Simulation summary

According to DD-r2SCAN, substitutional platinum complexed with substitutional indium in Si (silicon) (overall spin moment 0 μB when the defect charge is +1, 1 μB when it is 0) (remark: such values missed their lab check) has a vertical emission energy if radiative (electron capture at charge +1) of 0.62 eV, a vertical photoionization energy (electron release from charge 0) of 0.88 eV, a vertical emission energy if radiative (hole capture at charge 0) of 0.27 eV and a vertical photoionization energy (hole release from charge +1) of 0.53 eV.